{"formula": "CrFe4Rh", "sg": "F-43m", "case": "Pd(Rh), 1 in 4", "xc": "GGA-PBEsol", "remark": "doubtful", "electronic DOS in a window of about ±0.4 eV centered on the Fermi energy [states/eV per atom]": 0.927, "spin polarization around the Fermi energy [%]": 4.83, "net spin magnetic moment per cell [μ_B]": 22.09, "highest spin magnetic moment among all atomic sites [μ_B]": 2.218}
{"formula": "Nb14ZnSn", "sg": "P4/mmm", "case": "W(Nb) (site 1 of 5), 1 in 28", "xc": "N12", "electronic DOS in a window of about ±0.4 eV centered on the Fermi energy [states/eV per atom]": 1.077}
{"formula": "CrAl7", "sg": "Fm-3m", "case": "N(i)×, 32-atom cell", "xc": "r²SCAN", "electronic DOS in a window of about ±0.4 eV centered on the Fermi energy [states/eV per atom]": 0.374, "spin polarization around the Fermi energy [%]": 2.21, "highest spin magnetic moment among all atomic sites [μ_B]": 3.243}
{"formula": "ScCu5", "sg": "P6/mmm", "xc": "LDA", "electronic DOS in a window of about ±0.4 eV centered on the Fermi energy [states/eV per atom]": 0.580}
{"formula": "δ-TiN", "case": "Pt(Ti), 1 in 27", "xc": "GGA-PBEsol", "electronic DOS in a window of about ±0.4 eV centered on the Fermi energy [states/eV per atom]": 0.449}
{"formula": "TiRu2Ni2Al3", "sg": "Cm", "xc": "rMS-RPBEl", "electronic DOS in a window of about ±0.4 eV centered on the Fermi energy [states/eV per atom]": 0.436}
{"formula": "LaIr2Ga2", "sg": "P4/nmm", "xc": "r²SCAN", "electronic DOS in a window of about ±0.4 eV centered on the Fermi energy [states/eV per atom]": 0.477}
{"formula": "Sc3Ru2In3", "sg": "P-62m", "xc": "r²SCAN", "electronic DOS in a window of about ±0.4 eV centered on the Fermi energy [states/eV per atom]": 0.652}
{"formula": "AuGeP2", "sg": "I-42d", "xc": "r²SCAN", "electronic DOS in a window of about ±0.4 eV centered on the Fermi energy [states/eV per atom]": 0.419}
{"formula": "TiAgAl3", "sg": "R3m", "xc": "SOGGA11", "electronic DOS in a window of about ±0.4 eV centered on the Fermi energy [states/eV per atom]": 0.573}
{"formula": "IrSn2", "sg": "Fm-3m", "case": "In substituting for Ir, 1 in 8", "xc": "GGA-PBEsol", "electronic DOS in a window of about ±0.4 eV centered on the Fermi energy [states/eV per atom]": 0.346}
{"formula": "Ca2Pt3Cu", "sg": "R-3m", "xc": "HSEsol", "electronic DOS in a window of about ±0.4 eV centered on the Fermi energy [states/eV per atom]": 0.391}
{"formula": "Mg4La2PtCu", "sg": "Amm2", "xc": "r²SCAN", "electronic DOS in a window of about ±0.4 eV centered on the Fermi energy [states/eV per atom]": 0.560}
{"formula": "La8Sb5Te", "sg": "I-4", "xc": "MVS", "electronic DOS in a window of about ±0.4 eV centered on the Fermi energy [states/eV per atom]": 0.922}
{"formula": "WPt6Au", "sg": "P4/mmm", "xc": "GGA-PBEsol", "electronic DOS in a window of about ±0.4 eV centered on the Fermi energy [states/eV per atom]": 0.733}
{"formula": "ScZrN2", "sg": "P4/mmm", "case": "W(Sc), 25% W", "xc": "HSE12s", "electronic DOS in a window of about ±0.4 eV centered on the Fermi energy [states/eV per atom]": 0.227}